Crystal & Symmetry & Case & Method & Remark & Equilibrium activation energy of diffusion by Ir vacancies, from its most stable site (Ir-rich) [eV] & Equilibrium activation energy of diffusion by Ir vacancies, from its most stable site (O-rich) [eV] \\
\hline
IrO$_{2}$ (iridium oxide) & No. 136 & Si dissolved, rich limits set by the pure elements or spontaneous vacancies, ignoring other compounds & PBEsol on r²SCAN geometries & the same calculation in r2SCAN missed its lab check & 7.15 & 4.50 \\